Simulation summary

| Formula | Space group | System | Functional | Remark | Result |
|---|---|---|---|---|---|
| KNa2TlCl4 | No. 10 | - | DFT (PBEsol) | - | static dielectric constant ε0 8.9 |
| Hg8SeTe7 | No. 111 | - | DFT (PBEsol) | - | modulus of rigidity (Hill average) 13.92 GPa; VRH Young's modulus 37.69 GPa; C11 53.55 GPa; C12 37.91 GPa; C13 37.86 GPa; C33 53.35 GPa |
| Au4Mg3In5 | No. 215 | - | r2SCAN meta-GGA | without LO-TO splitting | highest optical phonon frequency at Γ 215 cm-1 |
| ZnO | No. 156 | (0001) plane strained biaxially by +2.4%, remaining dimensions unchanged | PET-OMat-S (machine-learned potential) | - | total energy per atom referenced to zero strain 12.53 meV per atom; mean biaxial stress (tension positive) 6.485 GPa |
| Pt5Cd | No. 123 | - | DFT (PBEsol) | - | softest optical mode frequency at q = 0 (negative if unstable) 46.98 cm-1 |
| TaIr | No. 65 | - | r2SCAN meta-GGA | without LO-TO splitting | highest optical phonon frequency at Γ 185 cm-1 |
| Co3Rh | No. 221 | - | r2SCAN meta-GGA | - | theoretical density 9.765 g/cm3; ⟨dNN⟩ 2.562 Å; lattice parameter a 3.623 Å; avg. NN distance at the Co site (12 neighbors) 2.562 Å |
| La2IrRh | No. 225 | - | HSE06 hybrid DFT | doubtful: it includes the strain energy of another functional's geometry | E_f -0.71 eV atom⁻¹ |
| CaBi2ZrO6 | No. 146 | at p = 1.5 GPa | r2SCAN meta-GGA | - | static dielectric constant ε0 36.6 |
| Hg4SnSe5 | I4/mmm | - | r2SCAN+SOC | - | E_f -0.20 eV atom⁻¹ |
| Co4As3PSeS3 | No. 146 | - | HSE06 hybrid DFT | - | E_f -0.49 eV atom⁻¹ |
| CaNi3ZnAl | P2/m | - | DFT-LDA | without LO-TO splitting | highest optical phonon frequency at Γ 402 cm-1 |
| InSnBi | No. 8 | - | HSE06 hybrid DFT | - | cell volume per atom 28.4 A^3/atom |
| CuIn3As2Se2 | No. 115 | - | N12-SX | - | calculated energy band gap 0.44 eV |
| Si6CSn2Ge3 | C2 | - | HISS | - | calculated energy band gap 0.76 eV |
| Li2BaSrP2 | No. 164 | - | r2SCAN meta-GGA | - | orientationally averaged effective hole mass (harmonic average) 0.345 m_0 |
| half-Heusler MgPtSb | No. 216 | - | HSE06 hybrid DFT | doubtful: it includes the strain energy of another functional's geometry | E_f -0.85 eV atom⁻¹ |
| TiGa | P4/mmm | - | DFT-LDA | doubtful: it includes the strain energy of another functional's geometry | E_f -0.10 eV atom⁻¹ |
| Al7P2As5 | No. 160 | - | DFT (PBEsol) | - | CBM effective mass 0.31 m_0 |
| V4NbC4 | No. 87 | - | DFT (PBEsol) | - | softest optical mode frequency at q = 0 (negative if unstable) 151.6 cm-1 |
| RhPt5 | C2/m | +3.6% uniaxial strain along [100] | r2SCAN meta-GGA | - | cell volume per atom 15.2 A^3/atom |
| RuNi2Al3 | No. 164 | - | HSE06 hybrid DFT | - | calculated energy band gap 0.00 eV |
| Hf2WNi | No. 123 | - | DFT (PBEsol) | - | density of states within about 0.2 eV of the Fermi energy 0.844 states/eV per atom; average band velocity magnitude at EF 3.962 10⁵ m/s; modulus of rigidity (Hill average) 59.65 GPa; VRH Young's modulus 160.4 GPa; C11 246.4 GPa; C12 155.7 GPa |
| Zr4HfRu | No. 123 | - | HSE06 hybrid DFT | - | calculated energy band gap 0.00 eV |